A neutral Bi atom on Si's site in clean Si(001)-2×1 capped by two atomic layers of Ge (2.36 nm² cell) was studied in r2SCAN+rVV10 (remark: the reference's carrier lies at the surface, so it depends on that one's depth), where its mean Bi–host bond length in the third atomic layer (between the dimer rows) equals 2.68 Å, its d̄(Bi–host), fourth layer, inter-row site equals 2.65 Å, its mean nearest-neighbour Bi–host distance in the fourth atomic layer, below a dimer row equals 2.65 Å, its mean bond length ⟨d(Bi–host)⟩ for Bi at a site in the 6th atomic layer equals 2.62 Å and its ⟨d(Bi–host)⟩, layer 9 equals 2.62 Å. Within r2SCAN+rVV10, a neutral Bi atom on Si's site in clean Si(001)-2x1, As top layer (2.36 nm² cell) is found to have an average bond length between Bi in the second atomic layer and its host neighbors of 2.78 Å, a mean Bi–host bond length in the third atomic layer (between the dimer rows) of 2.69 Å, a d̄(Bi–host), fourth layer, inter-row site of 2.69 Å, a mean nearest-neighbour Bi–host distance in the fourth atomic layer, below a dimer row of 2.60 Å, a mean bond length ⟨d(Bi–host)⟩ for Bi at a site in the 6th atomic layer of 2.64 Å and a ⟨d(Bi–host)⟩, layer 9 of 2.63 Å.